Simulation summary

Compound  System  Method  Remark  Result
hydroxylated (-111) surface of monoclinic HfO2 with 2.3 terminal and 2.3 bridging OH groups per nm²  surface O atom (bonded to H and Hf, and to Hf of the adsorbate; donating an H bond to O; 0.3 Å above the adsorbate-free surface's top heavy atom) beside intact adsorbed Hf(OMe)4, adsorbed at a surface density of 0.76 × 10¹⁴ per cm²  r2SCAN+rVV10  a bond of the surface opens  internuclear distance of the oxygen-hydrogen bond 0.97 Å; internuclear distance of the oxygen-hafnium bond 2.21 Å; d(O–Hf_ads) 2.06 Å; H···O hydrogen-bond length (as donor) 2.08 Å
SiO2(101) (α-cristobalite, single SiOH: 4.9 nm⁻²)  surface O atom (bonded to H and Si, and to Mo of the adsorbate; 0.3 Å below the adsorbate-free surface's top heavy atom) beside the adsorbed product of the step O-MoOCl3* + H → O-MoOCl2* + HCl (earlier: MoOCl4 binds at O-H and loses Cl as HCl), adsorbed at a surface density of 0.61 × 10¹⁴ per cm²  r2SCAN+rVV10  the product may have lower forms  internuclear distance of the oxygen-hydrogen bond 0.97 Å; internuclear distance of the oxygen-silicon bond 1.67 Å; d(O–Mo_ads) 2.35 Å
amorphous Al2O3 with 7.2 OH per nm²  O atom (bonded to H and C; accepting an H bond from O, donating an H bond to O) of intact adsorbed acetylacetone (enol), coverage 0.90 per nm²  r2SCAN+rVV10  one small patch, and a learned potential made the glass; the surface is metastable, as it has a lower form  internuclear distance of the oxygen-hydrogen bond 1.01 Å; internuclear distance of the oxygen-carbon bond 1.31 Å; H···acceptor distance of the hydrogen bond accepted from O 1.97 Å; H···O hydrogen-bond length (as donor) 1.58 Å; height along the surface normal, measured from the adsorbate-free slab's topmost heavy atom 0.2 Å
amorphous InGaZnO4 with 6.9 OH groups/nm²  surface O atom (bonded to H and Ga, and to Si of the adsorbate; donating an H bond to O; 0.3 Å above the adsorbate-free surface's top heavy atom) beside intact adsorbed SiMe3Cl, adsorbed at a surface density of 0.86 × 10¹⁴ per cm²  r2SCAN+rVV10  one small patch, and a learned potential made the glass; the surface is metastable, as it has a lower form; partly dissociated, with a bond stretched by over 18%; at best metastable, as a reacted form is lower  internuclear distance of the oxygen-hydrogen bond 1.00 Å; internuclear distance of the oxygen-gallium bond 1.86 Å; d(O–Si_ads) 1.86 Å; H···O hydrogen-bond length (as donor) 1.65 Å